Computed values

Compound, Symmetry, Case, Method, Remark, Result
gas-phase dissociative ionization e⁻ + 4-MeOC6H4NH2 → C7H7O⁺ (SMILES COc1cc[c]cc1) + NH2 + 2 e⁻, -, parent molecule: 4-methoxyaniline, CCSD(T)//ωB97X-D3(BJ), a ground state's spin is unsure, thermochemical threshold at 0 K 12.58 eV
RuSi (ruthenium monosilicide), Pm-3m, tin on the ruthenium site (Sn_Ru), optB86b-vdW on r2SCAN geometries, not checked against measurements; may not be converged with the cell's size, solution energy of Sn relative to bulk Sn and bulk Ru 5.77 eV
Zn at the coincidence interface of Cu(111) with N-terminated wurtzite AlN(000-1), -, "substituting for Cu 0.8 Å from the interface plane, one solute atom per 0.72 nm², matched at 13:9 surface cells, rotated by 13.9°, AlN strained by -2.2% and -2.2%", r2SCAN, "not checked against measurements; an idealized interface, with no sites tried inside the AlN; the cell's two interfaces act on each other across the thin layer", energy change on moving the solute from a substitutional site in bulk Cu to the segregation site -0.45 eV
BF(a) → B(a) + F(a) dissociation step on the Rh(100) facet, -, -, rev-vdW-DF2, -, "B–F distance in the transition state, breaking bond 2.00 angstrom; rigid-slab imaginary frequency at the first-order saddle point, given as a positive number 197 cm^-1; net charge on the adsorbate at the saddle point (Bader partitioning) -0.24 e; zero-point energy contribution to the forward activation barrier -0.04 eV"
amorphous HfO₂ at zero adsorbate coverage, -, "etch step *HfF + HF(g) → *HfF-F + H (on 1 O), where F is shared with Hf (HF splitting its H-F bond; once the site has reacted with 1 HF), cell area 1.19 nm²", HSE06-D3(BJ)//r2SCAN+rVV10, not checked against measurements; one patch of a glass that a learned potential made, binding energy of the reactant on the surface before reaction (negative if bound) -0.52 eV; reaction energy ΔEr from the isolated reactants to the product -0.37 eV
clean GaN(10-10), -, "ordered monolayer of the carboxylic acid C13H23F3O2 (R-COOH → RCOO* + H*, R = 12,12,12-trifluorododecyl, H* on a surface anion), 3.04 × 10¹⁴ molecules/cm², 1 per cell", optB88-vdW on rev-vdW-DF2 geometries, this kind of calculation missed its lab check; such changes were mostly too negative, coating-induced work function change Δφ from the vacuum level shift under flat-band conditions -0.79 eV
fluorinated (10-10) facet of wurtzite-phase ZnO carrying 11.9 F per square nanometre, -, "ligand transfer F* + SiCl3(CH3) → Cl* + SiFCl2(CH3), which hands Cl to a top Zn atom (originally bonded to 4 F and 1 O), cell area 1.34 nm²", r2SCAN+rVV10, "this method missed its lab check on barriers; a more strongly bound state lies off this path; the surface is metastable, as it has a lower form", overall barrier including desorption (largest rise from any state to a later one) 0.54 eV
β-ZrF₄ (100) facet, -, "ligand transfer F* + In(CH3)3 → CH3* + InF(CH3)2, which hands CH3 to a top Zr atom (originally bonded to 6 F), cell area 1.54 nm²", ωB97M-V//r2SCAN+rVV10, r2SCAN+rVV10 missed its lab check on barriers; a lower path may exist, "activation energy from the adsorbed state 0.17 eV; saddle-point energy relative to the separated reactants -0.88 eV; activation energy of the reverse reaction, measured from the adsorbed products 0.11 eV"
O vacancy near the interface of a SiO₂ layer on the polar faces of Al₀.₂₅Ga₀.₇₅N, -, "1.0 Å into a-SiO₂ from interface 1, where SiO₂ meets the metal-polar (0001) face of Al₀.₂₅Ga₀.₇₅N", HSE06, one site in one model; a metastable level; this method missed its lab check, "E(+1/0) − EV, with EV of Al₀.₂₅Ga₀.₇₅N 1.85 eV"
clean Mo(211) surface after uptake of 6.2 Br atoms/nm², -, cell area 0.97 nm², r2SCAN+rVV10, from a provisional projection; r2SCAN+rVV10's magnetism here may be an artefact, "mean ICOHP in the starting surface of the molybdenum–molybdenum back bonds that remain intact, surface Mo subsequently bonded to 1 added Br -2.40 eV; mean ICOHP per intact Mo–Mo back bond in the modified surface, surface Mo carrying 1 added Br -2.25 eV"
wurtzite AlN, P63mc, "interstitial O, net spin 1 μB at charge -1 and 0 μB at charge -2, in a metastable form at charge -1", DD-r2SCAN, "one charge is never the lowest (negative U); such barriers missed their lab check, and real ones can be far lower", "classical barrier for electron capture at charge state -1 (configuration-coordinate diagram) 0.50 eV; Eb (Marcus), electron capture, q = -1 0.99 eV"
amorphous Ga-Zn oxide (Ga:Zn = 1:1), -, "H atom (of a hydroxyl; nearest O at 0.974 and 2.02 Å; its O has Ga at 1.92 Å (which has 4 O), Ga at 1.95 Å (4 O)) at an O vacancy holding two H (charge +2; as one H on metal and a hydroxyl; the missing O was bonded to 2 Ga and 1 Zn; nearest metals Ga at 1.9 Å, Ga at 1.9 Å, Ga at 3.5 Å, Zn at 3.8 Å and Ga at 3.8 Å)", r2SCAN, "such values missed their lab check, which had only other elements; a learned potential made the glass; includes a lasting rearrangement of the glass", nuclear quadrupole coupling constant C_Q of ²H 0.265 MHz; quadrupolar asymmetry 0.10
a-InGaZnO₄ surface at a coverage of 6.9 OH/nm², -, "band of the Si-Cl stretch of Cl bonded to Si (mixed with the Si-Si stretch of Si bonded to three Cl and Si; the higher in wavenumber of 2 such; one mode per cell) at the reacting site after the step O-Si(SiCl3)Cl2* + H2O → O-Si(SiCl3)Cl(OH)* + HCl (earlier: Si2Cl6 binds at O-H and loses Cl as HCl; SiCl3 = trichlorosilyl), simulation cell of 1.2 nm²", PBEsol, "not checked against measurements; one small patch, and a learned potential made the glass; another conformer than in r2SCAN+rVV10; the product may have lower forms; rough, from few k-points", in-plane IR intensity per cell (x + y) 68 km/mol
bare Ru(0001) surface, -, "band of the torsion of CH3 bonded to three Ru (mixed with the rock of CH3 bonded to three Ru; one mode per cell) at the reacting site after the step InMe3 → InMe2* + Me*, simulation cell of 1.0 nm²", r2SCAN+rVV10, such values missed their lab check in r2SCAN+rVV10; the product may have lower forms, harmonic frequency 473 cm^-1; ν̃_harm with H replaced by ²H 335 cm^-1
amorphous In-Ga-Zn oxide (In:Ga:Zn = 5:1:3), -, "O atom (bonded to 3 In and 1 Zn; 2.30 Å from the defect) at two interstitial H from a split H2 (charge 0; as one H on metal and a hydroxyl; the metals nearest to either H are Zn at 1.7 Å, Zn at 2.0 Å, In at 2.5 Å, In at 2.6 Å and In at 2.6 Å)", r2SCAN, such values missed their lab check; a learned potential made the glass, C_Q(¹⁷O) 3.07 MHz; quadrupolar asymmetry 0.54
amorphous oxide with a metal composition of In:Ga:Zn = 2:3:1, -, "In atom (bonded to 6 O; 3.66 Å from the defect) at interstitial H (charge -1; as a hydroxyl; nearest metals Ga at 2.5 Å, In at 2.7 Å, In at 2.8 Å, In at 3.0 Å and Ga at 3.0 Å)", LAK on r2SCAN geometries, "such values missed their lab check, which had only other elements; a learned potential made the glass; it may ionize in a larger cell; metals trap two of the electrons, and in HSE06 such forms are almost never as stable as charge +1", indium-115 quadrupolar coupling C_Q -156 MHz
Se on S's site in free-standing monolayer GeS (puckered), -, -, rev-vdW-DF2, -, thermodynamically stable charge state with the Fermi level at mid-gap 0.00 e
Y–O bond cleavage in Y(OH)F(H₂O)-OY(OH)₂(H₂O) (a cluster model of Y₂O₃) by H₂O₂ in aqueous solution with the reagent's O–O bond left intact, -, "explicit solvation by 3 further H2O, 1 mol dm⁻³ etchant, mechanism in which the metal first coordinates the new ligand", LC-ωPBE-D3(BJ)/SMD//B3LYP-D4, "this method missed its lab check; the change with temperature is unreliable; the metal has fewer neighbors than in many solids, so may react far more easily than its film; the metal may hold too few waters; ωB97M-V's barriers on metals are below measured ones; forms with a further bridge, which can be much lower, were left out", log10 of the pseudo-first-order Eyring rate constant per bond in s⁻¹ at 80 °C and 1 mol/L etchant 7.0
β-Ga2O3, C2/m, "Co on Ga's site, on the Ga site with 6 O neighbours at a mean 2.00 Å, net spin 2 μB at charge 0 and 3 μB at charge -1, in a metastable form at charge 0", r2SCAN, a lower electronic state was found; this method missed its lab check, E(1-/0) - E_VBM 1.81 eV; E_CBM - E(1-/0) 1.21 eV
structurally rearranged OH-functionalized amorphous Ta₂O₅ that has adsorbed 4.7 HCl molecules per square nanometer, -, "reaction HCl(g) → HCl(surface, split or whole), cell area 1.27 nm²", RPBE//r2SCAN+rVV10, "not checked against measurements; a rebuilt layer, which a real surface needn't reach; one patch of a glass that a learned potential made; the starting surface has a lower form", "mean ΔE_rxn from zero up to this coverage -0.47 eV; avg. reaction energy, initial coverage 3.1 nm⁻², final coverage as stated 0.02 eV"
TaN, P-62m, interstitial V, RPBE on r2SCAN geometries, not checked against measurements; may not be converged with the cell's size, V defect formation energy (reference: elemental bulk V) 7.59 eV
α-AlF3(01-12) at its sixfold site, -, "reaction Al(tfac)* + 2 F* → Al vacancy + AlF2(tfac)(g) (tfac = trifluoroacetylacetonate) at a top Al atom (originally bonded to 6 F), 1.92 nm² cell", ωB97M-V//r2SCAN+rVV10, not checked against measurements, energy change on desorption of the etch product 5.95 eV
amorphous In-Ga oxide (In:Ga = 1:2), -, "O atom (bonded to 3 Ga; 2.90 Å from the defect) at an O vacancy holding one H (charge -1; as H on metal; the missing O was bonded to 1 In and 2 Ga; nearest metals Ga at 1.7 Å, Ga at 1.9 Å, In at 2.2 Å, In at 3.2 Å and Ga at 3.5 Å)", HSE06 on r2SCAN geometries, "such values missed their lab check; a learned potential made the glass; the structure isn't a minimum in HSE06; metals trap two of the electrons, and in HSE06 such forms are almost never as stable as charge +1", C_Q(¹⁷O) 6.49 MHz
a single C adatom on monolayer 1T-HfS2, -, -, r2SCAN+rVV10, "the adatom is metastable, as it's lower once it enters or rearranges the surface", "closest S separation at the energetically most favourable adsorption site 1.77 angstrom; vertical adatom height in the most favourable adsorption site, referenced to the clean surface's outermost atom -0.18 angstrom; net Bader charge at the lowest-energy adsorption site -0.88 e; size of the adatom's Hirshfeld spin moment at its lowest-energy binding site 0.00 Bohr magnetons"
amorphous In-Ga-Zn oxide (In:Ga:Zn = 1:1:2), -, "O atom (of a hydroxyl; neighbours Ga at 1.87 Å (which has 4 O), In at 2.16 Å (5 O); H at 1.006 Å; 1.01 Å from the defect) at interstitial H (charge +1; as a hydroxyl; nearest metals Ga at 2.5 Å, Zn at 2.6 Å, Ga at 2.7 Å, In at 2.7 Å and In at 2.8 Å)", LAK ΔSCF on r2SCAN geometries, "a learned potential made the glass; includes a lasting rearrangement of the glass; without the cell's charged background, about 0.2 eV higher per unit of positive charge", ΔEB(O 1s) with respect to the pristine-film O average 1.39 eV
monoclinic zirconium(IV) oxide, P2₁/c, "titanium on the zirconium site (Ti_Zr), charge -1, spin 1/2, about C1 symmetry, nucleus: Ti with 7 O at 2.03 to 2.34 Å, part of the defect and with the most spin", DD-PBE0 on HSE06 geometries, -, spin-up minus spin-down electron count in the atom's Voronoi cell 0.896 electrons
a regular Si-O bond near the interface of HfO2/nitrided SiO2 on Si(001), -, "1.4 Å into the amorphous SiO2 from interface 2, the first interface of SiO2 with HfO2, total charge 0, reaction: Si-O + H2 → Si-H + H-O", r2SCAN + transition-state theory with a kT/h prefactor, one path at one site in one model; an end point may not be fully relaxed; the path dips below its start; the reactants have a lower arrangement; not checked against measurements, log10 of the forward rate constant (s⁻¹) from the ZPE-corrected barrier at 125 °C -14.4; log10 of the forward rate constant (s⁻¹) from the ZPE-corrected barrier at 400 °C -3.0
"Ge(111), with one H on each top Ge atom", -, "etch step (*Ge)SiH2F → *GeF + SiH2(g) (SiH2 leaving), 1.25 nm² cell", r2SCAN+rVV10, "its k-points omit Γ, so the gap may be too wide; other bonds change too", "highest occupied energy level of the slab relative to vacuum after the reaction step and removal of any gaseous product -4.99 eV; slab LUMO energy vs. vacuum after reaction, with any gas-phase product removed -3.51 eV"
SiO₂ (silicon(IV) oxide), -, "Si knock-on, 180-atom α-quartz-type supercell at 0 K, 46.9 eV transferred to a primary knock-on atom with 4 bonded O neighbors, impulse tilted approx. 3° from [0001] and 42° from the direction toward one of them, O atom at forward distance 4.3 Å and perpendicular distance 0.9 Å, individual trajectory", r2SCAN molecular dynamics, -, recoil atom kinetic energy after 414.99 fs 0.12 eV
diamond cubic Si, Fd-3m, "Pt on Si's site next to Sn on Si's site, charge +1, spin 1/2, about Cs symmetry, nucleus: Si with 1 Pt at 2.34 Å and 3 Si at 2.34 to 2.39 Å, 4.04 Å from the atom with the most spin, mean of 2 alike", r2SCAN on HSE06 geometries, -, spin-up minus spin-down electron count in the atom's Voronoi cell 0.066 electrons
β-Si3N4, P63/m, "C on Si's site next to Ti on Si's site, charge +1, spin 1/2, about C1 symmetry, nucleus: N with 3 Si at 1.74 to 1.75 Å, 2.81 Å from the atom with the most spin", r2SCAN on HSE06 geometries, in a test radical the isotropic part was over 25% off the all-electron value, ¹⁴N isotropic hyperfine coupling constant 7.11 MHz; axial part b of the ¹⁴N hyperfine interaction (A∥ = a_iso + 2b) 3.89 MHz
AlAs (aluminium arsenide), -, "oxygen on the arsenic site (O_As), charge -1, Cs symmetry, local vibrational mode: the highest of 8", RPBE at r2SCAN's lattice, -, vibrational wavenumber in the harmonic approximation using a cell with 64 sites and a single k point 579 cm^-1